Computed values

Formula & Symmetry & Theory & Remark & Result \\
\hline
PbAt2 & R-3m & r²SCAN+rVV10 & - & formation energy -0.6 eV/atom \\
TiErSi & #129 & r2SCAN & metallic, and in good metals electrons carry most of the heat & ratio of bulk to shear moduli (K/G) 1.59; compressional wave velocity 5.20 km/s; transverse sound velocity 3.04 km/s; average elastic wave velocity v$_m$ 3.37 km/s; characteristic Debye temperature Θ 369 K; minimum phonon thermal conductivity 0.85 W/mK \\
MgZr2Se4 & P2/m & r2SCAN & - & real part of the relative permittivity at 633 nm 7.8; imaginary part of the dielectric function at 633 nm 2.4 \\
IrCr$_5$ & #65 & r2SCAN & - & mean imaginary part of the interband dielectric function from 800 to 2500 nm 32 \\